Formula  Symmetry  System  Theory  Remark  Result
aluminium nitride  -  Re_Al, charge +2, 2 unpaired electrons, no free-carrier scattering, averaged over directions  r²SCAN + T-matrix and Boltzmann transport  this method missed its lab check on dopants that give free carriers; the defect's scattering is probably a little low; leaves out scattering by the defect's spin or reorientation  defect density threshold for 10% suppression of κph at T = 300 K 1.4e+18 cm^-3; defect density threshold for 50% suppression of κph at T = 300 K 3.1e+19 cm^-3
alpha-aluminium oxide  -  Sb_Al, charge -2, Sb relaxed off the site, no free-carrier scattering, averaged over directions  HSE06 (partly with r²SCAN force constants) + T-matrix and Boltzmann transport  the same calculation in r2SCAN missed its lab check on dopants that give free carriers; the defect's scattering is probably a little low; may not be converged in the phonon mesh; the change in the bonds probably reaches beyond the atoms calculated  defect density threshold for 10% suppression of κph at T = 300 K 1.1e+19 cm^-3; defect density threshold for 50% suppression of κph at T = 300 K 1.8e+20 cm^-3
zinc-blende carborundum  -  Ca_C, charge +3, 1 unpaired electron, Ca relaxed off the site, no free-carrier scattering  HSE06 (partly with r²SCAN force constants) + T-matrix and Boltzmann transport  the same calculation in r2SCAN missed its lab check on dopants that give free carriers; the defect's scattering is probably a little low; leaves out scattering by the defect's spin or reorientation; may not be converged in the phonon mesh; from a small supercell, whose images affect the defect strongly  defect density threshold for 10% suppression of κph at T = 300 K 2.3e+18 cm^-3; defect density threshold for 50% suppression of κph at T = 300 K 3.1e+19 cm^-3
MgO  Fm-3m  interstitial As, charge +3, no free-carrier scattering  r²SCAN + T-matrix and Boltzmann transport  this method missed its lab check on dopants that give free carriers; the defect's scattering is probably a little low  defect density threshold for 10% suppression of κph at T = 300 K 9.8e+18 cm^-3; defect density threshold for 50% suppression of κph at T = 300 K 1.2e+20 cm^-3
IGZO  R3m  Ge_Ga, ordered model, charge +1, no free-carrier scattering, averaged over directions  HSE06 (partly with r²SCAN force constants) + T-matrix and Boltzmann transport  the same calculation in r2SCAN missed its lab check on dopants that give free carriers; the defect's scattering is probably a little low; the real, disordered material conducts heat much less well  defect density threshold for 10% suppression of κph at T = 300 K 6.2e+20 cm^-3
c-indium sesquioxide  -  Zn_i, charge +2, no free-carrier scattering  HSE06 (partly with r²SCAN force constants) + T-matrix and Boltzmann transport  the same calculation in r2SCAN missed its lab check on dopants that give free carriers; the defect's scattering is probably a little low  defect density threshold for 10% suppression of κph at T = 300 K 1.7e+19 cm^-3; defect density threshold for 50% suppression of κph at T = 300 K 3.5e+20 cm^-3
gallium mononitride  -  B_i, charge +3, no free-carrier scattering, averaged over directions  r²SCAN + T-matrix and Boltzmann transport  this method missed its lab check on dopants that give free carriers; the defect's scattering is probably a little low  defect density threshold for 10% suppression of κph at T = 300 K 1.6e+18 cm^-3; defect density threshold for 50% suppression of κph at T = 300 K 2.6e+19 cm^-3
zinc-blende boron monophosphide  F-43m  C_i, charge +1, 1 unpaired electron, no free-carrier scattering  HSE06 (partly with r²SCAN force constants) + T-matrix and Boltzmann transport  the same calculation in r2SCAN missed its lab check on dopants that give free carriers; leaves out scattering by the defect's spin or reorientation; from a small supercell, whose images affect the defect strongly  defect density threshold for 10% suppression of κph at T = 300 K 2.7e+18 cm^-3; defect density threshold for 50% suppression of κph at T = 300 K 4.5e+19 cm^-3
elemental silicon  -  B_i, charge +1, no free-carrier scattering  r²SCAN + T-matrix and Boltzmann transport  this method missed its lab check on dopants that give free carriers  defect density threshold for 10% suppression of κph at T = 300 K 1.6e+19 cm^-3; defect density threshold for 50% suppression of κph at T = 300 K 4.4e+20 cm^-3
zinc-blende InP  F-43m  Ta on In's site, neutral, 2 unpaired electrons  r²SCAN + T-matrix and Boltzmann transport  this method missed its lab check; leaves out scattering by the defect's spin or reorientation  defect density threshold for 10% suppression of κph at T = 300 K 1.5e+19 cm^-3; defect density threshold for 50% suppression of κph at T = 300 K 2.1e+20 cm^-3
gallium monoarsenide  -  Fe_i, neutral, 2 unpaired electrons  PBEsol (partly with r²SCAN force constants) + T-matrix and Boltzmann transport  the same calculation in r2SCAN missed its lab check; leaves out scattering by the defect's spin or reorientation  defect density threshold for 10% suppression of κph at T = 300 K 1e+19 cm^-3; defect density threshold for 50% suppression of κph at T = 300 K 2e+20 cm^-3
wurtzite beryllium monoxide  P6_3mc  B_Be, charge +1, no free-carrier scattering, averaged over directions  HSE06 (partly with r²SCAN force constants) + T-matrix and Boltzmann transport  the same calculation in r2SCAN missed its lab check on dopants that give free carriers; the defect's scattering is probably a little low  defect density threshold for 10% suppression of κph at T = 300 K 2.2e+19 cm^-3; defect density threshold for 50% suppression of κph at T = 300 K 4.2e+20 cm^-3
C  Fd-3m  Sb on C's site, neutral, 1 unpaired electron  HSE06 (partly with r²SCAN force constants) + T-matrix and Boltzmann transport  the same calculation in r2SCAN missed its lab check; leaves out scattering by the defect's spin or reorientation; rough, as its electronic state depends on the k-points; the force constants are rough  defect density threshold for 10% suppression of κph at T = 300 K 8.2e+17 cm^-3; defect density threshold for 50% suppression of κph at T = 300 K 1.3e+19 cm^-3
cubic boron nitride  -  Sb_B, charge +2, no free-carrier scattering  HSE06 (partly with r²SCAN force constants) + T-matrix and Boltzmann transport  the same calculation in r2SCAN missed its lab check on dopants that give free carriers; the defect's scattering is probably a little low; from a small supercell, whose images affect the defect strongly  defect density threshold for 10% suppression of κph at T = 300 K 2.3e+18 cm^-3; defect density threshold for 50% suppression of κph at T = 300 K 4.5e+19 cm^-3
beta-gallia  C2/m  C_O, threefold (two tetrahedral Ga neighbors) O site, neutral, C relaxed off the site, averaged over directions  HSE06 (partly with r²SCAN force constants) + T-matrix and Boltzmann transport  the same calculation in r2SCAN missed its lab check  defect density threshold for 10% suppression of κph at T = 300 K 1e+20 cm^-3
zinc monoxide  -  Sn_Zn, charge +2, no free-carrier scattering, averaged over directions  r²SCAN + T-matrix and Boltzmann transport  this method missed its lab check on dopants that give free carriers; the defect's scattering is probably a little low; the change in the bonds probably reaches beyond the atoms calculated  defect density threshold for 10% suppression of κph at T = 300 K 1.8e+19 cm^-3; defect density threshold for 50% suppression of κph at T = 300 K 2.7e+20 cm^-3
aluminium arsenide  -  O_i, charge -2, no free-carrier scattering  PBEsol (partly with r²SCAN force constants) + T-matrix and Boltzmann transport  the same calculation in r2SCAN missed its lab check on dopants that give free carriers; the defect's scattering is probably a little low  defect density threshold for 10% suppression of κph at T = 300 K 4.3e+18 cm^-3; defect density threshold for 50% suppression of κph at T = 300 K 6e+19 cm^-3
zinc-blende aluminum monophosphide  F-43m  F_P, neutral, F relaxed off the site, like an interstitial beside a vacancy  HSE06 (partly with r²SCAN force constants) + T-matrix and Boltzmann transport  the same calculation in r2SCAN missed its lab check  defect density threshold for 10% suppression of κph at T = 300 K 4.6e+18 cm^-3; defect density threshold for 50% suppression of κph at T = 300 K 6e+19 cm^-3
tetragonal rutile tin(IV) oxide  -  N_O, charge -1, no free-carrier scattering, averaged over directions  HSE06 (partly with r²SCAN force constants) + T-matrix and Boltzmann transport  the same calculation in r2SCAN missed its lab check on dopants that give free carriers; the defect's scattering is probably a little low  defect density threshold for 10% suppression of κph at T = 300 K 2.1e+20 cm^-3
zinc-blende boron monoarsenide  -  P_i, charge -1, no free-carrier scattering  HSE06 (partly with r²SCAN force constants) + T-matrix and Boltzmann transport  the same calculation in r2SCAN missed its lab check on dopants that give free carriers; from a small supercell, whose images affect the defect strongly  defect density threshold for 10% suppression of κph at T = 300 K 3.5e+17 cm^-3; defect density threshold for 50% suppression of κph at T = 300 K 3.6e+18 cm^-3
monoclinic hafnium dioxide  -  O vacancy, fourfold O site, charge +2, no free-carrier scattering, averaged over directions  r²SCAN + T-matrix and Boltzmann transport  this method missed its lab check on dopants that give free carriers; the defect's scattering is probably a little low; the host's anharmonic force constants fit less well than usual; a lower structure may have been missed; this charge state may not be the stable one  defect density threshold for 10% suppression of κph at T = 300 K 3.9e+19 cm^-3; defect density threshold for 50% suppression of κph at T = 300 K 6.3e+20 cm^-3
β-trisilicon tetranitride  P6_3/m  H_i, charge -1, no free-carrier scattering, averaged over directions  HSE06 (partly with r²SCAN force constants) + T-matrix and Boltzmann transport  the same calculation in r2SCAN missed its lab check on dopants that give free carriers; the defect's scattering is probably a little low; this method makes the pure crystal's conductivity far too high; a defect's relative effect may be much too large  defect density threshold for 10% suppression of κph at T = 300 K 1.9e+19 cm^-3; defect density threshold for 50% suppression of κph at T = 300 K 2.9e+20 cm^-3
zinc-blende GeSi  F-43m  O on Ge's site, ordered model, neutral, O relaxed off the site, like an interstitial beside a vacancy  PBEsol (partly with r²SCAN force constants) + T-matrix and Boltzmann transport  the same calculation in r2SCAN missed its lab check; from a small supercell, whose images affect the defect strongly; the real, disordered material conducts heat much less well; sensitive to a small gap between the defect's levels  defect density threshold for 10% suppression of κph at T = 300 K 1.6e+18 cm^-3; defect density threshold for 50% suppression of κph at T = 300 K 2.6e+19 cm^-3
indium mononitride  -  N vacancy, charge +3, no free-carrier scattering, averaged over directions  r²SCAN + T-matrix and Boltzmann transport  this method missed its lab check on dopants that give free carriers; the defect's scattering is probably a little low; a lower structure may have been missed; this charge state may not be the stable one  defect density threshold for 10% suppression of κph at T = 300 K 2.5e+18 cm^-3; defect density threshold for 50% suppression of κph at T = 300 K 3.9e+19 cm^-3
indium monoarsenide  -  Se_As, charge +1, no free-carrier scattering  HSE06 (partly with r²SCAN force constants) + T-matrix and Boltzmann transport  the same calculation in r2SCAN missed its lab check on dopants that give free carriers; the defect's scattering is probably a little low  defect density threshold for 10% suppression of κph at T = 300 K 6.7e+19 cm^-3